Computed values

triclinic C22H20F12HgN4P2 (space group P-1, triclinic); r2SCAN+rVV10 shifted to the HSE06 gap; n at 589 nm along the indicatrix axis 49° from the crystallographic c axis: 1.64; refractive index at 589 nm for light polarized at 39° to b: 1.71; refractive index for 589 nm light polarised at an angle of 27° to the a-axis: 1.84
monoclinic UScSr2O6 (space group P2_1/c, monoclinic); r2SCAN+U shifted to the HSE06 gap; n at 589 nm along the indicatrix axis 21° from the crystallographic c axis: 2.01; refractive index n along [010] at λ = 589 nm: 2.01; refractive index for 589 nm light polarised at an angle of 14° to the a-axis: 2.02
monoclinic Pt2MnSe6 (space group C2/m, monoclinic); r2SCAN+rVV10 shifted to the HSE06 gap; RI at 589 nm (along c): 3.36; refractive index at 589 nm normal to the bc plane: 3.95; refractive index n along [010] at λ = 589 nm: 4.29
schaurteite (Ca3Ge(SO4)2(OH)6·3H2O); r2SCAN shifted to the HSE06 gap; refractive index for 589 nm light polarised normal to the c axis: 1.59; RI at 589 nm (along c): 1.61 [measured: Ca3Ge(OH)6(SO4)2(H2O)3 (schaurteite): refractive index 1.581 (at 589 nm, along c); Ca3Ge(SO4)2(OH)6(H2O)3 (schaurteite, P-62c): refractive index 1.569 (at 589 nm, in the basal plane)]
K2OsBr4Cl2 (space group C2/m); r2SCAN+rVV10 shifted to the HSE06 gap; n at 589 nm along the indicatrix axis 7° from the crystallographic c axis: 2.14; refractive index n along [010] at λ = 589 nm: 2.18; 589 nm index of refraction with vibration direction approximately normal to (100): 2.26
triclinic C18H14ClN3O3 (space group P-1, triclinic); r2SCAN+rVV10 shifted to the HSE06 gap; n at 589 nm along the indicatrix axis 47° from the crystallographic c axis: 1.64; refractive index for 589 nm light polarised at an angle of 53° to the a-axis: 1.93; refractive index at 589 nm for light polarized at 31° to b: 1.96
triclinic C21H13BF2N2S (space group P-1, triclinic); r2SCAN+rVV10 shifted to the HSE06 gap; refractive index at 589 nm for light polarized at 39° to b: 1.70; refractive index for 589 nm light polarised at an angle of 40° to the a-axis: 2.20; n at 589 nm along the indicatrix axis 34° from the crystallographic c axis: 5.84
triclinic C14H12N2O3S (space group P-1, triclinic); r2SCAN+rVV10 shifted to the HSE06 gap; refractive index for 589 nm light polarised at an angle of 35° to the a-axis: 1.78; refractive index at 589 nm for light polarized at 36° to b: 1.86; n at 589 nm along the indicatrix axis 41° from the crystallographic c axis: 1.99
rhombohedral Cu3K2CsAs2 (space group R-3m, rhombohedral); r2SCAN+rVV10 shifted to the HSE06 gap; refractive index for 589 nm light polarised normal to the c axis: 3.34; RI at 589 nm (along c): 2.89
rhombohedral BiLiSe2 (space group R-3m, rhombohedral); r2SCAN shifted to the HSE06 gap; refractive index for 589 nm light polarised normal to the c axis: 4.22; RI at 589 nm (along c): 3.89
monoclinic VLiP2Se6 (space group C2, monoclinic); r2SCAN+rVV10 shifted to the HSE06 gap; n at 589 nm along the indicatrix axis 34° from the crystallographic c axis: 2.67; refractive index for 589 nm light polarised at an angle of 17° to the a-axis: 2.97; refractive index n along [010] at λ = 589 nm: 3.10
orthorhombic C4H3CuI2N2 (space group P2_12_12_1, orthorhombic); r2SCAN+rVV10 shifted to the HSE06 gap; a-axis refractive index at 589 nm: 1.96; refractive index n along [010] at λ = 589 nm: 2.38; RI at 589 nm (along c): 2.10